DFT results

When an isolated pair of neutral H and Ag atoms (lowest electronic state found, relative to the separate atoms) is calculated with scalar-relativistic CCSD(T) (remark: not checked against measurements), the two-body interaction energy at 0.6 Å separation is 56.17 eV, the two-body interaction energy at 0.7 Å separation is 30.78 eV, the two-body interaction energy at 0.8 Å separation is 16.90 eV, the two-body interaction energy at 0.9 Å separation is 8.924 eV, the two-body interaction energy at 1 Å separation is 4.170 eV and the two-body interaction energy at 1.1 Å separation is 1.285 eV.
We ran scalar-relativistic r2SCAN on the Mg + Ar system (two neutral atoms in free space) (lowest-energy state found, with respect to the isolated atoms) (remark: not checked against measurements) and found that its two-body interaction energy at 2.6 Å separation is 0.518 eV, its two-body interaction energy at 2.8 Å separation is 0.337 eV, its two-body interaction energy at 3 Å separation is 0.215 eV, its two-body interaction energy at 3.25 Å separation is 0.117 eV, its two-body interaction energy at 3.5 Å separation is 0.059 eV and its two-body interaction energy at 3.75 Å separation is 0.027 eV.
We ran scalar-relativistic ωB97M-V on an isolated pair of neutral Li and Ru atoms (lowest electronic state found, relative to the separate atoms) (remark: not checked against measurements) and found that its two-body interaction energy at 0.35 Å separation is 802.9 eV, its two-body interaction energy at 0.4 Å separation is 565.5 eV, its two-body interaction energy at 0.45 Å separation is 405.7 eV, its two-body interaction energy at 0.5 Å separation is 296.8 eV, its two-body interaction energy at 0.6 Å separation is 167.9 eV and its two-body interaction energy at 0.7 Å separation is 100.1 eV.
We ran scalar-relativistic Hartree-Fock on the Sc + Hf system (two neutral atoms in free space) (lowest-energy state found, with respect to the isolated atoms) (remark: not checked against measurements) and found that its two-body interaction energy at 0.3 Å separation is 8568.6 eV, its two-body interaction energy at 0.35 Å separation is 5708.9 eV, its two-body interaction energy at 0.4 Å separation is 3905.8 eV, its two-body interaction energy at 0.45 Å separation is 2718.7 eV, its two-body interaction energy at 0.5 Å separation is 1939.6 eV and its two-body interaction energy at 0.6 Å separation is 1061.8 eV.
When the Cr + Sb system (two neutral atoms in free space) (lowest-energy state found, with respect to the isolated atoms) is calculated with scalar-relativistic ωB97M-V (remark: not checked against measurements), the two-body interaction energy at 0.3 Å separation is 7860.8 eV, the two-body interaction energy at 0.35 Å separation is 5302.8 eV, the two-body interaction energy at 0.4 Å separation is 3717.3 eV, the two-body interaction energy at 0.45 Å separation is 2694.9 eV, the two-body interaction energy at 0.5 Å separation is 1983.9 eV and the two-body interaction energy at 0.6 Å separation is 1074.6 eV.
When the P + Ar system (two neutral atoms in free space) (lowest-energy state found, with respect to the isolated atoms) is calculated with scalar-relativistic ωB97M-V (remark: not checked against measurements), the two-body interaction energy at 0.15 Å separation is 9683.7 eV, the two-body interaction energy at 0.2 Å separation is 5572.8 eV, the two-body interaction energy at 0.25 Å separation is 3513.6 eV, the two-body interaction energy at 0.3 Å separation is 2401.2 eV, the two-body interaction energy at 0.35 Å separation is 1741.8 eV and the two-body interaction energy at 0.4 Å separation is 1243.9 eV.
When the Co + Pt system (two neutral atoms in free space) (lowest-energy state found, with respect to the isolated atoms) is calculated with scalar-relativistic MP2 (remark: not checked against measurements), the two-body interaction energy at 0.35 Å separation is 7507.3 eV and the two-body interaction energy at 0.9 Å separation is 246.2 eV.
We ran scalar-relativistic LDA on the Ta + Pt system (two neutral atoms in free space) (lowest-energy state found, with respect to the isolated atoms) (remark: not checked against measurements; lacks spin-orbit coupling, which matters here) and found that its two-body interaction energy at 1.8 Å separation is -2.418 eV and its two-body interaction energy at 2 Å separation is -6.001 eV.
When the Mg + Si system (two neutral atoms in free space) (lowest-energy state found, with respect to the isolated atoms) is calculated with scalar-relativistic CCSD(T) (remark: not checked against measurements), the two-body interaction energy at 0.1 Å separation is 12417.5 eV, the two-body interaction energy at 0.125 Å separation is 8720.7 eV, the two-body interaction energy at 0.15 Å separation is 6438.0 eV, the two-body interaction energy at 0.2 Å separation is 3809.2 eV, the two-body interaction energy at 0.25 Å separation is 2400.7 eV and the two-body interaction energy at 0.3 Å separation is 1593.3 eV.
We ran scalar-relativistic ωB97M-V on the Co + Ge system (two neutral atoms in free space) (lowest-energy state found, with respect to the isolated atoms) (remark: not checked against measurements) and found that its two-body interaction energy at 0.6 Å separation is 742.7 eV, its two-body interaction energy at 0.7 Å separation is 440.0 eV, its two-body interaction energy at 0.8 Å separation is 264.1 eV, its two-body interaction energy at 0.9 Å separation is 159.2 eV, its two-body interaction energy at 1 Å separation is 96.81 eV and its two-body interaction energy at 1.1 Å separation is 58.91 eV.
We ran scalar-relativistic MP2 on the In + La system (two neutral atoms in free space) (lowest-energy state found, with respect to the isolated atoms) (remark: not checked against measurements) and found that its two-body interaction energy at 0.45 Å separation is 4966.5 eV, its two-body interaction energy at 0.5 Å separation is 3651.0 eV, its two-body interaction energy at 0.6 Å separation is 2017.6 eV, its two-body interaction energy at 0.7 Å separation is 1191.3 eV, its two-body interaction energy at 0.8 Å separation is 750.0 eV and its two-body interaction energy at 0.9 Å separation is 472.8 eV.
When an isolated pair of neutral Cs and Os atoms (lowest electronic state found, relative to the separate atoms) is calculated with scalar-relativistic PBE0 (remark: not checked against measurements; lacks spin-orbit coupling, which matters here), the two-body interaction energy at 1.2 Å separation is 135.9 eV, the two-body interaction energy at 1.3 Å separation is 87.86 eV, the two-body interaction energy at 1.4 Å separation is 56.61 eV, the two-body interaction energy at 1.5 Å separation is 36.41 eV, the two-body interaction energy at 1.6 Å separation is 22.91 eV and the two-body interaction energy at 1.8 Å separation is 8.275 eV.